Task: estimate the LDA (VWN) result for MnZnSe₂ (P4̄m2) (remark: not the ground state).
Answer: magnetic moment per atom 1.25 μB/atom

Task: estimate the DFT-PBEsol result for Co₃In₂B₂ (Cmmm).
Answer: magnetic moment per atom 0.02 μB/atom

Q: What does hybrid DFT (HSE06) give for FeRu₃Al₄ (P4/mmm)?
A: The magnetic moment per atom is 0.33 μB/atom.

Q: What does DFT (LDA) give for Co₄Zn (I4/m) (16 GPa)?
A: The magnetic moment per atom is 1.06 μB/atom.

Q: What does PBEsol+SOC give for MnPt₈ (I4/mmm)?
A: The magnetic moment per atom is 0.50 μB/atom.

Task: estimate the DFT-PBEsol result for B2 TiCu (Pm-3m) (on the lattice of TiRu).
Answer: magnetic moment per atom 0.00 μB/atom

Task: estimate the DFT (r2SCAN) result for L12 VPd₃ (+2.25% axial strain in the [111] direction) (remark: not the ground state; doubtful).
Answer: magnetic moment per atom 0.36 μB/atom

Q: What does PBEsol+SOC give for Y₂ZnFe₃ (R3̄m)?
A: The magnetic moment per atom is 0.66 μB/atom.

Task: estimate the hybrid DFT (HSE06) result for Cu₄Co₄Pt₂MnNi (I4/mmm).
Answer: magnetic moment per atom 1.21 μB/atom

Q: What does r²SCAN+rVV10 give for CuPd₃Ni₄ (R3̄m)?
A: The magnetic moment per atom is 0.50 μB/atom.

Q: What does PBEsol+SOC give for VPb2Br6 (C2/m)?
A: The magnetic moment per atom is 0.33 μB/atom.

Q: What does hybrid DFT (HSE06) give for MnPd₂In (Fm3̄m)?
A: The magnetic moment per atom is 1.17 μB/atom.

Task: estimate the r²SCAN+D4 result for SrCuO₆I (P312) (+1.5% axial strain in the [11̄00] direction).
Answer: magnetic moment per atom 0.22 μB/atom

Q: What does Hartree-Fock give for CoC₂N₂S₂ (P1̄)?
A: The magnetic moment per atom is 0.00 μB/atom.

Task: estimate the PBEsol+U result for Fr2MoOI5 (I4mm) (-3% uniaxial strain along [110]) (remark: not the ground state).
Answer: magnetic moment per atom 0.11 μB/atom

Q: What does optB86b-vdW give for Co₂PdPt₅ (I4/mmm)?
A: The magnetic moment per atom is 0.72 μB/atom.